Computed values

Task: estimate the r2SCAN+rVV10 result for the (001) Ag2HgSnTe4 surface in I-42m, No. 121 (outermost layer half a layer of Ag, subsurface 2 Te).
Answer: azimuthally averaged tensile surface stress 0.4 N/m

Q: What does r²SCAN give for the (11-1) Ta5Se8 surface in C2/m, No. 12 (outermost layer Se, subsurface Se and TaSe2)?
A: The azimuthally averaged tensile surface stress is 1.1 N/m.

Q: What does r²SCAN give for the (001) ZnAs surface in Pbca, No. 61 (outermost layer Zn, subsurface As)?
A: The azimuthally averaged tensile surface stress is -0.9 N/m.

Q: What does r²SCAN give for the (110) CuFeS2 surface in I-42d, No. 122 (outermost layer CuFeS2, subsurface CuFeS2)?
A: The azimuthally averaged tensile surface stress is 0.0 N/m.

Q: What does r²SCAN give for the (20-3) Ti3W surface in P21/m, No. 11 (outermost layer Ti3W, subsurface Ti3W)?
A: The azimuthally averaged tensile surface stress is 1.2 N/m.

Task: estimate the r²SCAN result for the (130) Zr4BN2 surface in Cmcm, No. 63 (outermost layer ZrB, subsurface 2 Zr).
Answer: azimuthally averaged tensile surface stress 2.8 N/m

Task: estimate the r2SCAN+rVV10 result for the (10-1) ScAs3S6 surface in P21/m, No. 11 (outermost layer As, subsurface S and S).
Answer: azimuthally averaged tensile surface stress 0.6 N/m

Task: estimate the r²SCAN result for the (001) Pt2NiGe surface in Fmmm, No. 69 (outermost layer half a layer of Pt, subsurface Ge).
Answer: azimuthally averaged tensile surface stress 1.7 N/m